DFT results

diamond-cubic Ge [Fd-3m, No. 227] | MACE-MPA-0 (machine-learned potential) | arithmetic mean of the Voigt and Reuss shear moduli: 42.39 GPa | Young's modulus (Voigt–Reuss–Hill average): 106.6 GPa | second-order elastic constant C11: 112.2 GPa | second-order elastic constant C12: 53.99 GPa | second-order elastic constant C44: 54.54 GPa | Poisson's ratio (Voigt–Reuss–Hill average): 0.258; vs experimental value: shear modulus 53.82 GPa (cubic, 298 K), Young's modulus 132 GPa, C11 129.2 GPa (single crystal, 273 K, high purity), C12 48 GPa (diamond), C44 67.3 GPa (diamond structure, elastic wave velocity), Poisson's ratio 0.278 (cubic)
NbMo2 [Fmmm, No. 69] | PET-OMAD-S (machine-learned potential) | arithmetic mean of the Voigt and Reuss shear moduli: 75.46 GPa | Young's modulus (Voigt–Reuss–Hill average): 203.3 GPa
In6Te2Se3S [Cm] | PET-OMAD-S+D3(BJ) (machine-learned potential) | arithmetic mean of the Voigt and Reuss shear moduli: 14.94 GPa | Young's modulus (Voigt–Reuss–Hill average): 38.24 GPa | Poisson's ratio (Voigt–Reuss–Hill average): 0.280
GaAlPSb [P2221, No. 17] | r2SCAN meta-GGA | arithmetic mean of the Voigt and Reuss shear moduli: 41.74 GPa | Young's modulus (Voigt–Reuss–Hill average): 104.0 GPa | Poisson's ratio (Voigt–Reuss–Hill average): 0.245 | H_V (empirical estimate): 6.302 GPa | longitudinal acoustic velocity (polycrystalline average): 5.410 km/s | transverse elastic wave velocity in the polycrystal: 3.142 km/s
CoAl6 [Immm] | MEAM (force field) | arithmetic mean of the Voigt and Reuss shear moduli: 39.82 GPa | Young's modulus (Voigt–Reuss–Hill average): 105.3 GPa | Poisson's ratio (Voigt–Reuss–Hill average): 0.322 | longitudinal acoustic velocity (polycrystalline average): 6.609 km/s | transverse elastic wave velocity in the polycrystal: 3.385 km/s | elastic Debye temperature θ_D: 457.0 K
ordered Al0.5Ga0.5As [Cm, No. 8] | PET-MAD-S 1.6 (machine-learned potential) | arithmetic mean of the Voigt and Reuss shear moduli: 39.73 GPa | Young's modulus (Voigt–Reuss–Hill average): 99.62 GPa | energy of mixing ΔE_mix (reference states: GaAs and AlAs, both in space group P63mc): 2.966 meV atom⁻¹
ordered InSe0.5S0.5 [P3m1, No. 156] | PET-OMat-S+D3(BJ) (machine-learned potential) | arithmetic mean of the Voigt and Reuss shear moduli: 15.69 GPa | Young's modulus (Voigt–Reuss–Hill average): 39.99 GPa | second-order elastic constant C11: 71.00 GPa | second-order elastic constant C12: 24.21 GPa | second-order elastic constant C13: 14.65 GPa | second-order elastic constant C33: 35.61 GPa
ordered In0.5Ga0.5Se [R3m, No. 160] | PET-OMAD-S+D3(BJ) (machine-learned potential) | arithmetic mean of the Voigt and Reuss shear moduli: 19.97 GPa | Young's modulus (Voigt–Reuss–Hill average): 50.49 GPa | second-order elastic constant C11: 79.85 GPa | second-order elastic constant C12: 28.32 GPa | second-order elastic constant C13: 16.26 GPa | second-order elastic constant C33: 51.25 GPa
In2Ga2AlP5 [Cm] | SevenNet-l3i5 (machine-learned potential) | arithmetic mean of the Voigt and Reuss shear moduli: 37.42 GPa | Young's modulus (Voigt–Reuss–Hill average): 93.90 GPa
ordered Ge0.5Si0.5O2 [C2221, No. 20] | DFT (PBE) | arithmetic mean of the Voigt and Reuss shear moduli: 31.05 GPa | Young's modulus (Voigt–Reuss–Hill average): 61.02 GPa
Ni2CuTe4 [Fd-3m, No. 227] | MACE-MPA-0 (machine-learned potential) | arithmetic mean of the Voigt and Reuss shear moduli: 21.66 GPa | Young's modulus (Voigt–Reuss–Hill average): 58.43 GPa | second-order elastic constant C11: 86.86 GPa | second-order elastic constant C12: 53.30 GPa | second-order elastic constant C44: 25.69 GPa | largest normal-mode wavenumber at the simulation cell's Brillouin-zone center: 216.6 1/cm
In3Al2As2Sb3 [Imm2, No. 44] | DFT (PBE) | arithmetic mean of the Voigt and Reuss shear moduli: 24.48 GPa | Young's modulus (Voigt–Reuss–Hill average): 62.35 GPa | Poisson's ratio (Voigt–Reuss–Hill average): 0.273 | H_V (empirical estimate): 3.697 GPa | longitudinal acoustic velocity (polycrystalline average): 3.999 km/s | transverse elastic wave velocity in the polycrystal: 2.234 km/s